Simulation summary

monoclinic Cu8Sn3 [C2/m, no. 12] / r²SCAN / formation energy per atom 0.10 eV per atom
orthorhombic Ga2GeO5 [Cmcm, no. 63] / TM (remark: doubtful: it includes the strain energy of another functional's geometry) / formation energy per atom -1.85 eV per atom
tetragonal ordered Zr0.5Ti0.5O2 [I41md, no. 109] / r²SCAN / formation energy per atom -3.48 eV per atom; vs measured: ZrTiO4 (Pbcn): formation enthalpy = -2024.1 kJ/mol (298 K)
monoclinic ordered Rb0.5Na0.5PbSb0.25As0.75 [Cm, no. 8] / HSE / formation energy per atom -0.33 eV per atom
rhombohedral Sr2ScBiO6 [R-3, no. 148] / SOGGA / formation energy per atom -2.49 eV per atom
monoclinic Ca2AlGeAs [P21/m, no. 11] / r²SCAN / formation energy per atom -0.90 eV per atom
monoclinic AgZnInTe3 [Cm, no. 8] / PET-OMat-S (machine-learned potential) / formation energy per atom -0.35 eV per atom
Pd5Zn4Al [P4/mmm] / GGA-PBEsol / formation energy per atom -0.64 eV per atom
monoclinic ordered Mg0.2Cd0.8S0.6Te0.2Se0.2 [Pm, no. 6] / PBEsol+D3(BJ) (remark: doubtful: it includes the strain energy of another functional's geometry) / formation energy per atom -0.62 eV per atom
tetragonal HfTi4N4 [I4/m, no. 87] / GGA-PBEsol / formation energy per atom -1.77 eV per atom
monoclinic Zn2HgIn3P3S3 [Cm, no. 8] / PET-MAD-S 1.6+D3(BJ) (machine-learned potential) / formation energy per atom -0.55 eV per atom
monoclinic MgZn5SSe5 [Pm, no. 6] / GGA-PBEsol / formation energy per atom -0.77 eV per atom
trigonal Ru2CoAl3 [P-3m1, no. 164] / r²SCAN / formation energy per atom -0.67 eV per atom
Hf4Zr2CN5 [C2/m] / PET-OMat-S (machine-learned potential) / formation energy per atom -1.70 eV per atom
monoclinic ordered GeS0.5Se0.25Te0.25 [P21/m, no. 11] / WC (remark: doubtful: it includes the strain energy of another functional's geometry) / formation energy per atom -0.21 eV per atom
Mg4NiO5 [C2/m] / vdW-DF-cx (remark: doubtful: it includes the strain energy of another functional's geometry) / formation energy per atom -2.49 eV per atom
orthorhombic TiMoAl4 [Imma, no. 74] / r²SCAN / formation energy per atom -0.34 eV per atom
tetragonal BeCdSnSiP4 [I-4, no. 82] / GGA-PBEsol / formation energy per atom -0.16 eV per atom
triclinic Cd2Zn2Hg2S5Te [P1, no. 1] / PET-OMat-S (machine-learned potential) / formation energy per atom -0.48 eV per atom
orthorhombic V3W3Mo2 [Immm, no. 71] / r²SCAN+rVV10+SOC / formation energy per atom -0.09 eV per atom
tetragonal BaRhPtIn2 [P4/nmm, no. 129] / GGA-PBEsol / formation energy per atom -0.54 eV per atom
monoclinic SbAsO3 [P21/c, no. 14] / MACE-MPA-0+D3(BJ) (machine-learned potential) / formation energy per atom -1.46 eV per atom
tetragonal ordered Mg0.4Cd0.2Zn0.4S [I-4m2, no. 119] / MACE-MPA-0 (machine-learned potential) / formation energy per atom -1.01 eV per atom
tetragonal TiNbAu8 [P4/m, no. 83] / GGA-PBEsol / formation energy per atom -0.20 eV per atom
orthorhombic MoIrAl [Imma, no. 74] / r²SCAN+SOC / formation energy per atom -0.37 eV per atom
monoclinic MnNiS4 [C2/m, no. 12] / rev-vdW-DF2 / formation energy per atom -0.53 eV per atom
C14 TiZn2 [P63/mmc, no. 194] / r²SCAN / formation energy per atom -0.29 eV per atom
tetragonal Nb4Ir5 [I4/mmm, no. 139] / MACE-MPA-0 (machine-learned potential) / formation energy per atom -0.46 eV per atom
tetragonal ordered BaMgAl0.75Ga0.25 [I4mm, no. 107] / PET-OMAD-S (machine-learned potential) / formation energy per atom -0.18 eV per atom
La2SnSe5 [Pbam] / MACE-MPA-0 (machine-learned potential) / formation energy per atom -1.44 eV per atom
monoclinic Sb2STe2 [Pm, no. 6] / r²SCAN+D3(BJ) / formation energy per atom -0.18 eV per atom
tetragonal HfTiPt9In [I4/mmm, no. 139] / PET-OMAD-S (machine-learned potential) / formation energy per atom -0.81 eV per atom